Computed values

- ScSbTe (space group P4/nmm, tetragonal): r2SCAN, intrinsic part, bands filled at 300 K spin Hall conductivity (r2SCAN) -115 ħ/e S/cm
- Cu₇Pd₂Te₁₂ (space group P3̄1m, trigonal): r2SCAN, intrinsic part, bands filled at 300 K spin Hall conductivity (r2SCAN) 555 ħ/e S/cm, r2SCAN spin Hall conductivity with spin polarization parallel to the spin current 520 ħ/e S/cm
- Hf2Si (space group I4/mcm): r2SCAN, intrinsic part, bands filled at 300 K spin Hall conductivity (r2SCAN) -225 ħ/e S/cm, r2SCAN spin Hall conductivity with spin polarization parallel to the spin current 110 ħ/e S/cm
- Sc₅W₃IrHg (space group R3m, rhombohedral): r2SCAN, intrinsic part, bands filled at 300 K spin Hall conductivity (r2SCAN) -61 ħ/e S/cm, r2SCAN spin Hall conductivity with spin polarization parallel to the spin current 140 ħ/e S/cm
- HfTaN (space group P4/nmm, tetragonal): r2SCAN, intrinsic part, bands filled at 300 K spin Hall conductivity (r2SCAN) -414 ħ/e S/cm, r2SCAN spin Hall conductivity with spin polarization parallel to the spin current 81 ħ/e S/cm
- Li₄PbBi₃ (space group I4/mmm, tetragonal): r2SCAN, intrinsic part, bands filled at 300 K spin Hall conductivity (r2SCAN) 305 ħ/e S/cm, r2SCAN spin Hall conductivity with spin polarization parallel to the spin current 144 ħ/e S/cm
- HfTaSi (space group P4/nmm): r2SCAN, intrinsic part, bands filled at 300 K spin Hall conductivity (r2SCAN) -588 ħ/e S/cm, r2SCAN spin Hall conductivity with spin polarization parallel to the spin current 149 ħ/e S/cm
- PaUTi (space group P6̄m2, hexagonal): r2SCAN, intrinsic part, bands filled at 300 K spin Hall conductivity (r2SCAN) 97 ħ/e S/cm, r2SCAN spin Hall conductivity with spin polarization parallel to the spin current 347 ħ/e S/cm
- Bi₂SbAs (space group R3m, rhombohedral): r2SCAN, intrinsic part, bands filled at 300 K spin Hall conductivity (r2SCAN) 576 ħ/e S/cm, r2SCAN spin Hall conductivity with spin polarization parallel to the spin current 376 ħ/e S/cm
- ThBiSb (space group P4/nmm): r2SCAN, intrinsic part, bands filled at 300 K spin Hall conductivity (r2SCAN) 164 ħ/e S/cm, r2SCAN spin Hall conductivity with spin polarization parallel to the spin current 196 ħ/e S/cm
- LaNb₄O₆ (space group P4/mmm, tetragonal): r2SCAN, intrinsic part, bands filled at 300 K spin Hall conductivity (r2SCAN) -66 ħ/e S/cm, r2SCAN spin Hall conductivity with spin polarization parallel to the spin current 62 ħ/e S/cm
- HfWTe (space group P4/nmm): r2SCAN, intrinsic part, bands filled at 300 K spin Hall conductivity (r2SCAN) -51 ħ/e S/cm, r2SCAN spin Hall conductivity with spin polarization parallel to the spin current 106 ħ/e S/cm